Simulation summary

* γ-GeTe in Pnma, (100) surface: r²SCAN+rVV10 surface energy γ 0.29 J/m2
* BeSnN2 in Pna21: HSE06 calculated smallest direct band-gap energy E_g,dir 2.56 eV
* LaNiSbO6 in P312, temperature: 300, grain: 20: r²SCAN r2SCAN-BTE phonon thermal conductivity at 300 K, maximised over all directions 9.68 W/(m·K), isotropic average of the lattice thermal conductivity tensor at 300 K without isotopic disorder (phonon Boltzmann equation, r2SCAN meta-GGA) 9.02 W/(m·K), r2SCAN BTE 4ph share of heat-carrying phonon scattering at T = 300 K 4.2 %, cutoff MFP giving half of the total lattice thermal conductivity at 300 K by the BTE with the r2SCAN meta-GGA 28.0 nm, aa component of the lattice thermal conductivity tensor at 300 K (BTE with r2SCAN force constants) 9.68 W/(m·K), b-axis lattice thermal conductivity at 300 K from the Boltzmann transport equation with r2SCAN 9.68 W/(m·K)
* rock salt ScS, spin-orbit: if heavy: r²SCAN logarithmic moment ω_log of the Eliashberg spectral function at the r2SCAN level, after any spin-orbit correction 16.2 meV, λ_L (clean limit) 40 nm, ξ_clean (r²SCAN, incl. spin-orbit coupling correction, if any) 66 nm, relative spread of the superconducting gap over the Fermi surface (r2SCAN, with any SOC correction) 54 %, r2SCAN λ⟨ω²⟩ with spin-orbit correction where applied 324 meV²
* CaBi2 in I41/amd: r²SCAN r2SCAN square-wire resistivity ρ (w = 8 nm, T = 300 K) 47.0 μΩ·cm
* ZnAs6 in Cm: HSE06 calculated smallest direct band-gap energy E_g,dir 0.64 eV, ρ_calc 4.46 g cm⁻³, ΔE vs. competing phases 61 meV atom⁻¹
* CuAs2 in Pca21: HSE06 calculated smallest direct band-gap energy E_g,dir 1.30 eV, ρ_calc 5.93 g cm⁻³, ΔE vs. competing phases -22 meV atom⁻¹ [measured: CuAs2 (paxite, P21/c): density = 5.97 g/cm³ (calculated from X-ray cell)]
* TbAlB4 in P6/mmm: r²SCAN formation enthalpy -0.33 eV/atom
* Al2Ge2S7 in Pmn21: r²SCAN incompressibility 24 GPa
* CuO in P42/mmc, temperature: 300, mass of: O, mass: 63.5: Boltzmann equation in r²SCAN+U, with O's mass set to 63.5 (remark: without scattering by spins) orientation-averaged phonon thermal conductivity at 300 K from the Boltzmann transport equation using r²SCAN+U and a modified mass for one element 34.82 W/(m·K), lattice thermal conductivity along the most conductive direction at 300 K from the Boltzmann transport equation (r2SCAN+U, atomic mass of one element changed) 41.73 W/(m·K), lattice thermal conductivity along the least conductive direction at 300 K (BTE, r2SCAN+U, atomic mass of one element modified) 21.01 W/(m·K), ratio of highest to lowest directional lattice thermal conductivity at 300 K from the Boltzmann transport equation with r2SCAN+U and a modified atomic mass for one element 1.99, average isotopically pure lattice thermal conductivity at 300 K (BTE, r2SCAN+U, atomic mass of one element modified) 35.24 W/(m·K), a-axis phonon thermal conductivity κ_ph at T = 300 K (Boltzmann transport, r2SCAN with Hubbard U, one element's mass artificially changed) 41.73 W/(m·K)
* Gd3ScO6 in Cmc21: r²SCAN, with HSE06's ε∞ highest zone-centre phonon wavenumber with the longitudinal-optical (LO) correction 683 cm-1
* Au2GaSb in P-6m2: r²SCAN ρ_calc 11.34 g cm⁻³, ΔE vs. competing phases 63 meV atom⁻¹, cohesive energy (E_coh) 3.13 eV/atom, D(E_F) 0.33 per eV per atom
* CsRh5S8 in C2/m, NM calculation: r²SCAN volume per atom 19.1 A^3/atom
* CoNi3Be5 in I4mm: PBEsol resistivity ρ at 300 K 10.6 μΩ·cm
* Ba7Ni2O9 in Fm-3m: r²SCAN+U magnetic moment per atom 0.00 μB/atom
* Co8Pt in I4/mmm: r²SCAN volume per atom 11.4 A^3/atom